Simulation summary

At the ωB97M-V//ωB97X-D3(BJ) level, the reactant complex of the gas-phase protolysis Ta((CH3)3CN)(N(CH3)2)3 + HCOOH → Ta((CH3)3CN)(N(CH3)2)2(HCOO) + HN(CH3)2 (singlet) (remark: not checked against measurements) shows a relative enthalpy at 298 K (vs. separated reactants) of -42.8 kJ mol⁻¹. According to PBE0-D3(BJ)//ωB97X-D3(BJ), the reactant complex of the gas-phase reaction Hf(CH3O)(MeCp)2(CH3) + HOSiH2OSiH2OH → Hf(OSiH2OSiH2OH)(CH3O)(MeCp)2 + CH4 (singlet; path: direct proton transfer from the second OH; second reactant: a molecular model of a pair of neighbouring silanols; surface modeled: silica) (remark: not checked against measurements) has a relative enthalpy at 298 K (vs. separated reactants) of -58.7 kJ mol⁻¹. According to PW6B95-D3(BJ)//ωB97X-D3(BJ), the pre-reactive complex for the protonolysis reaction W(OH)3Cl2 + H2O → W(OH)4Cl + HCl in the gas phase (doublet) (remark: not checked against measurements; strong spin-orbit coupling is left out) has a relative enthalpy at 298 K (vs. separated reactants) of -57.0 kJ mol⁻¹. At the r2SCAN-D4//ωB97X-D3(BJ) level, the prereactive complex in the gas-phase abstraction reaction of MoCl4 with SiCl3 forming MoCl3 and SiCl4 (quartet) (remark: not checked against measurements) shows a relative enthalpy at 298 K (vs. separated reactants) of -39.5 kJ mol⁻¹. According to PBE0-D3(BJ)//ωB97X-D3(BJ), the product complex of the gas-phase ligand exchange WO(CH3)Cl3 + Al(CH3)3 → WO(CH3)2Cl2 + Al(CH3)2Cl (singlet) (remark: not checked against measurements) has a relative enthalpy at 298 K (vs. separated reactants) of -143.5 kJ mol⁻¹. At the ωB97M-V//ωB97X-D3(BJ) level, the reactant complex of the gas-phase protolysis WO2Cl2 + PH3 → WO2(PH2)Cl + HCl (singlet) (remark: not checked against measurements) shows a relative enthalpy at 298 K (vs. separated reactants) of -26.5 kJ mol⁻¹. According to PBE0-D3(BJ)//ωB97X-D3(BJ), the product complex of the gas-phase ligand exchange RuCl4 + Zn(C2H5)2 → Ru(C2H5)Cl3 + Zn(C2H5)Cl (singlet) (remark: not checked against measurements; a ground state's spin is unsure) has a relative enthalpy at 298 K (vs. separated reactants) of -224.1 kJ mol⁻¹. At the PW6B95-D3(BJ)//ωB97X-D3(BJ) level, the reactant complex of the gas-phase ligand exchange TiCpCl3 + AlH3 → TiHCl3 + AlH2Cp (singlet) (remark: not checked against measurements) shows a relative enthalpy at 298 K (vs. separated reactants) of -98.4 kJ mol⁻¹. At the ωB97M-V//ωB97X-D3(BJ) level, the reactant complex of the gas-phase protolysis Ru(Me-amd)2(CO)2 + CH3OH → Ru(Me-amd)(CH3O)(CO)2 + HMe-amd (singlet; HMe-amd: N,N'-dimethylacetamidine, Me-amd: N,N'-dimethylacetamidinate) (remark: not checked against measurements) shows a relative enthalpy at 298 K (vs. separated reactants) of -27.6 kJ mol⁻¹. According to PBE0-D3(BJ)//ωB97X-D3(BJ), the reactant complex of the gas-phase reaction Mo(MeCp)(CO)(NO) + SiH(OSiH3)3 → MoH(Si(OSiH3)3)(MeCp)(CO)(NO) (singlet; second reactant: a molecular model of a hydride; surface modeled: silica) (remark: not checked against measurements) has a relative enthalpy at 298 K (vs. separated reactants) of -169.3 kJ mol⁻¹. At the PBE0-D3(BJ)//ωB97X-D3(BJ) level, the reactant complex of the gas-phase ligand exchange Rh(hfac)(CO)2 + BH3 → RhH(CO)2 + BH2OC(CF3)(CHC(CF3)(O)) (singlet; hfac: hexafluoroacetylacetonate) (remark: not checked against measurements) shows a relative enthalpy at 298 K (vs. separated reactants) of -42.0 kJ mol⁻¹. At the PBE0-D3(BJ)//ωB97X-D3(BJ) level, the reactant complex of the gas-phase protolysis Co(tmeda)Cl2 + (CH3)2NNH2 → Co(CH3N(CH3)NH)(tmeda)Cl + HCl (quartet; tmeda: tetramethylethylenediamine) (remark: not checked against measurements) shows a relative enthalpy at 298 K (vs. separated reactants) of -62.0 kJ mol⁻¹. At the PBE0-D3(BJ)//ωB97X-D3(BJ) level, the product complex of the gas-phase protolysis Mo((CH3)3CN)2(N(CH3)2)2 + HI → Mo((CH3)3CN)2(N(CH3)2)I + HN(CH3)2 (singlet) (remark: not checked against measurements) shows a relative enthalpy at 298 K (vs. separated reactants) of -136.9 kJ mol⁻¹. At the r2SCAN-D4//ωB97X-D3(BJ) level, the reactant complex of the gas-phase ligand exchange PtH(MeCp)(CH3)2 + AlH3 → PtH2(MeCp)(CH3) + AlH2(CH3) (singlet) (remark: not checked against measurements) shows a relative enthalpy at 298 K (vs. separated reactants) of -64.5 kJ mol⁻¹. According to r2SCAN-D4//ωB97X-D3(BJ), the reactant complex of the gas-phase protolysis InF3 + (CH3)2NNH2 → In(CH3N(CH3)NH)F2 + HF (singlet) (remark: not checked against measurements) has a relative enthalpy at 298 K (vs. separated reactants) of -158.7 kJ mol⁻¹. According to ωB97M-V//ωB97X-D3(BJ), the pre-reaction complex of the gas-phase protolysis ScBr3 + CH3CH(CH3)OH → Sc(CH3CH(CH3)O)Br2 + HBr (singlet) (remark: not checked against measurements) has a relative enthalpy at 298 K (vs. separated reactants) of -155.2 kJ mol⁻¹. At the PBE0-D3(BJ)//ωB97X-D3(BJ) level, the reactant complex of the gas-phase oxidative addition Ru(dmbd)(CO)2 + PH3 → RuH(dmbd)(PH2)(CO)2 (singlet; dmbd: 2,3-dimethylbutadiene) (remark: not checked against measurements) shows a relative enthalpy at 298 K (vs. separated reactants) of -162.5 kJ mol⁻¹. At the PBE0-D3(BJ)//ωB97X-D3(BJ) level, the pre-reactive complex for the protonolysis reaction SnClF + HF → SnF2 + HCl in the gas phase (singlet) (remark: not checked against measurements) shows a relative enthalpy at 298 K (vs. separated reactants) of -35.2 kJ mol⁻¹. According to ωB97M-V//ωB97X-D3(BJ), the pre-reactive complex for the protonolysis reaction Hf(OH)2F2 + H2O → Hf(OH)3F + HF in the gas phase (singlet) (remark: not checked against measurements) has a relative enthalpy at 298 K (vs. separated reactants) of -61.6 kJ mol⁻¹. According to ωB97M-V//ωB97X-D3(BJ), an intermediate in the gas-phase exchange of ligands between Ti(CH3)3I and Al(CH3)3 to give Ti(CH3)4 and Al(CH3)2I (singlet, with both the old and the new bonds, off the path) (remark: not checked against measurements) has a relative enthalpy at 298 K (vs. separated reactants) of -29.0 kJ mol⁻¹. At the PW6B95-D3(BJ)//ωB97X-D3(BJ) level, the post-reaction complex of the ligand exchange Co(CH2CHCH2)(CO)3 + SiH(CH3)3 → CoH(CO)3 + Si(CH2CHCH2)(CH3)3 in the gas phase (singlet) (remark: not checked against measurements) shows a relative enthalpy at 298 K (vs. separated reactants) of -19.8 kJ mol⁻¹. At the ωB97M-V//ωB97X-D3(BJ) level, the product complex of the gas-phase protolysis Ni(CH2CHCH2)2 + CH3CH2OH → Ni(CH2CHCH2)(CH3CH2O) + CH3CHCH2 (singlet) (remark: not checked against measurements) shows a relative enthalpy at 298 K (vs. separated reactants) of -15.4 kJ mol⁻¹. At the r2SCAN-D4//ωB97X-D3(BJ) level, the pre-reaction complex of the gas-phase protonolysis Ti(N(CH3)2)4 + H2O2 → Ti(N(CH3)2)3(OOH) + HN(CH3)2 (singlet) (remark: not checked against measurements) shows a relative enthalpy at 298 K (vs. separated reactants) of -38.0 kJ mol⁻¹. At the PW6B95-D3(BJ)//ωB97X-D3(BJ) level, an intermediate in the gas-phase exchange of ligands between TaBr5 and BCl3 to give TaBr4Cl and BBrCl2 (singlet, with both the old and the new bonds) (remark: not checked against measurements) shows a relative enthalpy at 298 K (vs. separated reactants) of 0.2 kJ mol⁻¹.